Simulation summary

Task: estimate the LAK on r2SCAN geometries result for an O atom (bonded to 2 In and 1 Zn at 2.04 to 2.10 Å) in amorphous-phase InGaZnO4 (no defects, quench #5) (remark: such values missed their lab check; a learned potential made the glass).
Answer: ¹⁷O NMR quadrupolar coupling parameter C_Q 3.53 MHz